Computed values

compound; symmetry; case; theory; remark; result
Sr2OI2; Ibam, #72; holes; r²SCAN + SOC; -; "Seebeck coefficient at 300 K (doping 1e+18 per cm³) 527 μV/K; Seebeck coefficient at 300 K (doping 1e+19 per cm³) 334 μV/K; Seebeck coefficient at 300 K (doping 1e+20 per cm³) 175 μV/K; Seebeck coefficient at 300 K (doping 1e+21 per cm³) 86 μV/K"
Ba2In2O5; I-42m, #121; -; r2SCAN; without LO-TO splitting; highest zone-center phonon 697 cm-1
MnSO3; R-3, #148; evaluated at temperature T = 300 K; r²SCAN+U; -; "lattice thermal conductivity 2.4 W/(m K); isotopically pure lattice thermal conductivity 2.4 W/(m K); lattice thermal conductivity in 100 nm grains 2.0 W/(m K); lattice thermal diffusivity 1.0 mm²/s; isochoric heat capacity 2.32 MJ/(m³ K); heat capacity weighted anharmonic linewidth percent of frequency 2.9"
Zr2Si; I4/mcm; -; r2SCAN; -; "mean linear thermal expansion (100 K) 3.8 ppm/K; mean linear thermal expansion (200 K) 6.3 ppm/K; mean linear thermal expansion (300 K) 7.1 ppm/K; mean linear thermal expansion (400 K) 7.4 ppm/K; mean linear thermal expansion (500 K) 7.6 ppm/K; mean linear thermal expansion (700 K) 7.8 ppm/K"